We ran r2SCAN+SOC on Zn₂Ga (I4/mmm) and found that its DOS near EF (about ±0.4 eV) is 0.233 states/eV per atom.

We ran r2SCAN+D3(BJ) on HfZr₂VTe₈ (P2/m) and found that its DOS near EF (about ±0.4 eV) is 0.367 states/eV per atom, its electron spin polarization in an energy window around EF is 40.74 % and its highest spin magnetic moment among all atomic sites is 1.898 μB.

We ran DFT-HSE06 on AgBi3Te4 (I4/mmm) and found that its DOS near EF (about ±0.4 eV) is 0.415 states/eV per atom.

We ran DFT-HSE06 on Y₂ZnSb₄ (P4̄m2) and found that its DOS near EF (about ±0.4 eV) is 0.237 states/eV per atom.